Simulation summary

formula; symmetry; case; theory; calculated energy gap [eV]
monoclinic Ca2ZnSb2; C2/m; -; HSE; 0.23
rhombohedral CsPrS2; R-3m; at 1 GPa; BEEF-vdW; 0.00
rhombohedral Ba4CaTe5; R-3m; +3% biaxial (0001) strain at constant perpendicular cell length; HSE; 2.30
rhombohedral Mg2ZrTiO6; R3; -2.4% (11-20) biaxial strain; HSE; 5.20
C10H8N2S2; P21/c; at 1.5 GPa; rVV10; 2.44
CoPt2; I41/amd; no spin; GGA-PBEsol; 0.00
cubic LaAlF6; Fm-3m; uniaxially strained by -1% along [110]; DD-RSH-CAM; 14.08
orthorhombic Ag2CdGeS2Se2; Fmm2; -; GW (G₀W₀@r2SCAN); 1.12
monoclinic Ag2ZnSiSe2Te2; C2; -; HSE; 1.22
monoclinic Ni5Co2Cu4; Cm; -; HSE; 0.00
monoclinic C4H2N4S4; C2/c; at 6 GPa; vdW-DF3-opt1; 2.85
WHfS2Te2; P-3m1; at 3 GPa; rev-vdW-DF2; 0.00
orthorhombic SrPd5Ge2; Immm; +2.4% (001) biaxial strain; r²SCAN; 0.00
trigonal Ti5NbC3; P31m; -; HSE; 0.00
MgAlAsSe; R3m; -; HSE; 2.70
tetragonal CdB2O4; I4/m; uniaxial ε_[001] = -3.6%, ε_⊥ = 0; DD-RSH-CAM; 6.13